Calculated properties

crystal, space group, system, method, c13 [GPa], c33 [GPa], c44 [GPa], νH
YAu2, No. 139, in the HfAu2 lattice, LDA, 171.4, 382.3, 77.30, 0.366